DFT results

At the PBEsol level, Ga substituting for Cd (next to 3 Se and 1 Te) in Cd3Hg3Se2Te4 [P3m1] (1 in 9) shows an energy of substitution of 0.80 eV. At the PET-OMAD-S (machine-learned potential) level, a Sr_Y center (site 1 of 2) in yttrium scandium aluminum nitride (Y2Sc2AlN5) [R3m, no. 160] (1 in 6) shows an energy of substitution of 3.52 eV. At the LDA level, a Fe_W center in TaWSSe3 [P3m1, no. 156] (1 in 4) (remark: doubtful: it includes the strain energy of another functional's geometry) shows an energy of substitution of 2.20 eV. At the AM05 level, W substituting for V in C15 HfV2 [Fd-3m] (1 in 16) (remark: doubtful: it includes the strain energy of another functional's geometry) shows an energy of substitution of -0.48 eV. At the MACE-MPA-0+D3(BJ) (machine-learned potential) level, As substituting for Se (site 1 of 2) in Cd3Se2Te [P3m1] (1 in 18) shows an energy of substitution of 1.28 eV. According to SevenNet-l3i5+D3(BJ) (machine-learned potential), Br substituting for S (site 3 of 3) in Hf3Zr2S3Se7 [P3m1] (1 in 9) has an energy of substitution of -0.01 eV. At the SevenNet-0 (machine-learned potential) level, Ba substituting for K in RbKCl2 [P4/mmm] (1 in 8) shows an energy of substitution of -1.75 eV. At the PET-OMAD-S (machine-learned potential) level, a Br_Te center in ordered WS1.5Te0.5 [Pmn2_1, no. 31] (1 in 4) (remark: doubtful: it includes the strain energy of another functional's geometry) shows an energy of substitution of 0.15 eV. At the r²SCAN level, a Si_Al center in ordered Ga0.75Al0.25N [P-43m, no. 215] (1 in 4) shows an energy of substitution of 2.49 eV. According to PET-OMAD-S (machine-learned potential), a Sb_Ge center (5-fold site) in lanthanum iridium germanide (LaIrGe3) [I4mm, no. 107] (1 in 15) has an energy of substitution of 0.36 eV. According to WC, a F_O center in alpha-quartz silicon dioxide (1 in 18) (remark: doubtful: it includes the strain energy of another functional's geometry) has an energy of substitution of 3.14 eV. At the r2SCAN+D3(BJ) level, a N_C center in SnSi2CGe2 [P3m1, no. 156] (1 in 4) (remark: doubtful: it includes the strain energy of another functional's geometry) shows an energy of substitution of -0.72 eV. At the vdW-DF-cx level, P substituting for S (site 4 of 5) in ZnS [Cm] (1 in 15) (remark: doubtful: it includes the strain energy of another functional's geometry) shows an energy of substitution of 2.70 eV. According to PET-MAD-S 1.6 (machine-learned potential), a Bi_Te center (site 1 of 4) in ordered W0.25Mo0.75SeTe [P3m1, no. 156] (1 in 16) (remark: doubtful: it includes the strain energy of another functional's geometry) has an energy of substitution of 0.94 eV. At the PET-OMat-S+D3(BJ) (machine-learned potential) level, a Sc_Mo center in ordered W0.5Mo0.5SSe [P-6m2, no. 187] (1 in 4) shows an energy of substitution of -0.43 eV. According to TPSS, a Ge_Sb center in InAlNSb [R3m, no. 160] (1 in 7) (remark: doubtful: it includes the strain energy of another functional's geometry) has an energy of substitution of 0.09 eV. According to PBE, a Cd_Al center in Cr2AlB2 MAB phase (under +1% of biaxial strain in the (100) plane (on the ordered crystal's own axes), 1 in 5) (remark: doubtful: it includes the strain energy of another functional's geometry) has an energy of substitution of 2.34 eV. At the PBEsol level, a Cs_Rb center in rubidium molybdenum telluride (RbMo3Te3) [P6_3/m, no. 176] (1 in 4) shows an energy of substitution of -0.12 eV. According to PBE, Ge substituting for P (next to 2 B) in GaB2P3 [I-4m2] (1 in 15) has an energy of substitution of 1.17 eV. At the PBEsol level, an In_Mo center in molybdenite (molybdenum(IV) sulfide) [P6_3/mmc, no. 194] (1 in 8) (remark: doubtful: it includes the strain energy of another functional's geometry) shows an energy of substitution of 5.83 eV. According to vdW-DF-cx, an As_Se center (site 6 of 6) in hafnium zirconium tin selenide (HfZrSnSe6) [P3m1, no. 156] (1 in 24) (remark: doubtful: it includes the strain energy of another functional's geometry) has an energy of substitution of 1.93 eV. At the SevenNet-l3i5 (machine-learned potential) level, a P_C center (site 1 of 3) in 6H-silicon carbide (1 in 24) shows an energy of substitution of 1.37 eV. At the PBE level, a Ge_As center (site 3 of 4) in gallium aluminum arsenide (GaAl5As6) [Pmm2, no. 25] (1 in 24) (remark: doubtful: it includes the strain energy of another functional's geometry) shows an energy of substitution of 1.53 eV. At the vdW-DF-cx level, Bi substituting for Mg in spinel MgGa2O4 [Fd-3m] (1 in 4) shows an energy of substitution of 6.78 eV. At the PBEsol level, a Cd_Bi center in intermetallic CsBi2 [Fd-3m, no. 227] (1 in 16) shows an energy of substitution of 0.44 eV. At the PBEsol level, an O_N center (site 1 of 2) in Ga2NP [P3m1, no. 156] (1 in 8) shows an energy of substitution of -1.65 eV. At the PBE level, Sn substituting for Al in Cu3Al [P4/mmm] (1 in 8) shows an energy of substitution of 1.03 eV. At the PET-OMAD-S (machine-learned potential) level, a Na_Hf center in hafnium tantalum niobium carbide (HfTaNbC3) [P3m1, no. 156] (1 in 4) shows an energy of substitution of 5.33 eV. At the PBEsol level, a Sb_Ge center in ordered TiSi0.5Ge0.5 [P2/m, no. 10] (under +1.5% of biaxial strain in the (001) plane (on the ordered crystal's own axes), 1 in 6) shows an energy of substitution of 0.61 eV. At the MACE-MPA-0+D3(BJ) (machine-learned potential) level, N substituting for O in SrBi2O6 [P-31m] (1 in 18) shows an energy of substitution of 4.26 eV. According to PBE, a B_C center in Zr2AlC MAX phase (1 in 8) (remark: doubtful: it includes the strain energy of another functional's geometry) has an energy of substitution of 1.26 eV. At the SevenNet-l3i5 (machine-learned potential) level, a P_O center in TiO2 (titania) [P3_121, no. 152] (1 in 18) shows an energy of substitution of 5.14 eV.